Computed values

r2SCAN+rVV10 gives GaN(0001) with 1.0 × 10¹⁴ HF/cm² adsorbed on an initial termination of 75% Ga–NH2 and 25% Ga–NH3 (1.05 nm² cell) (remark: from a provisional projection; the polar slab has an unscreened field) a mean F-Ga ICOHP (added F bonded to 1 Ga) of -5.80 eV and a mean F-Ga bond order ICOBI (added F bonded to 1 Ga) of 0.50.